{"compound": "Hf4GaC2Se", "space_group": "P-6m2, #187", "method": "r²SCAN+D3(BJ)-ATM", "density of states within about 0.4 eV of the Fermi level [states/eV per atom]": 0.232}
{"compound": "Fe12Pd3Pt", "space_group": "Im-3m, #229", "method": "DFT (PBEsol)", "density of states within about 0.4 eV of the Fermi level [states/eV per atom]": 1.171, "spin polarisation near the Fermi level [%]": -43.04, "largest spin moment on one atom [μB]": 2.636, "magnetocrystalline anisotropy (positive for an easy axis) [meV/atom]": 0.000, "magnetocrystalline anisotropy per volume (positive for an easy axis) [MJ/m³]": 0.000, "orbital moment of the most magnetic element [μB]": 0.067}
{"compound": "Mo3Pt2Cu3", "space_group": "P-4m2", "system": "neutral Mo-on-Cu antisite (next to 4 Cu, 4 Mo and 4 Pt), 32-atom cell", "method": "r²SCAN+SOC", "density of states within about 0.4 eV of the Fermi level [states/eV per atom]": 0.587}
{"compound": "CuSbF6", "space_group": "R-3", "system": "neutral Sb-on-Cu antisite, 32-atom cell", "method": "r2SCAN meta-GGA", "density of states within about 0.4 eV of the Fermi level [states/eV per atom]": 0.091, "net spin moment of the cell [μB]": 3.568, "largest spin moment on one atom [μB]": 0.736}
{"compound": "Ba2Au4AgGa3", "space_group": "P-4m2, #115", "system": "Al-for-Ga substitution (Al_Ga) (4-fold site), 1 in 12", "method": "r2SCAN meta-GGA", "density of states within about 0.4 eV of the Fermi level [states/eV per atom]": 0.477}
{"compound": "Ta8ScV15", "space_group": "R-3m", "method": "DFT (PBEsol)", "density of states within about 0.4 eV of the Fermi level [states/eV per atom]": 1.275}
{"compound": "A15 V3Al", "system": "In-for-Al substitution (In_Al), 25% In", "method": "r2SCAN meta-GGA", "density of states within about 0.4 eV of the Fermi level [states/eV per atom]": 1.299}
{"compound": "ordered LaGa0.5Al2.5", "space_group": "Amm2, #38", "system": "Cd-for-Ga substitution (Cd_Ga), 1 in 4", "method": "AM05", "density of states within about 0.4 eV of the Fermi level [states/eV per atom]": 0.380}
{"compound": "Cu2Cr3SbS8", "space_group": "R-3m", "method": "r²SCAN+rVV10", "density of states within about 0.4 eV of the Fermi level [states/eV per atom]": 0.257, "spin polarisation near the Fermi level [%]": 27.99, "largest spin moment on one atom [μB]": 2.860}
{"compound": "Al4Hf2ZrC6", "space_group": "R3m, #160", "system": "neutral C vacancy (V_C) (site 1 of 6), 52-atom cell", "method": "mBEEF", "density of states within about 0.4 eV of the Fermi level [states/eV per atom]": 0.158}
{"compound": "Nb2WSi6", "space_group": "C222, #21", "method": "r2SCAN meta-GGA", "density of states within about 0.4 eV of the Fermi level [states/eV per atom]": 0.282}
{"compound": "Co2C", "space_group": "Pnnm, #58", "method": "r2SCAN meta-GGA", "density of states within about 0.4 eV of the Fermi level [states/eV per atom]": 1.000}
{"compound": "BaSrMgPd", "space_group": "R3m, #160", "method": "revTPSS", "density of states within about 0.4 eV of the Fermi level [states/eV per atom]": 0.784}
{"compound": "MnP-type WP", "space_group": "Pnma, #62", "system": "In-for-W substitution (In_W), 1 in 16", "method": "TM", "density of states within about 0.4 eV of the Fermi level [states/eV per atom]": 0.462}
{"compound": "MgPd5Ga", "space_group": "P4/mmm", "system": "neutral Pd-on-Mg antisite, 28-atom cell", "method": "r²SCAN+D3(BJ)", "density of states within about 0.4 eV of the Fermi level [states/eV per atom]": 0.656}
{"compound": "TiVRhGa", "space_group": "F-43m, #216", "system": "Ru-for-Rh substitution (Ru_Rh), 1 in 8", "method": "DFT (PBEsol)", "density of states within about 0.4 eV of the Fermi level [states/eV per atom]": 0.388, "spin polarisation near the Fermi level [%]": 47.29, "net spin moment of the cell [μB]": 23, "largest spin moment on one atom [μB]": 2.226}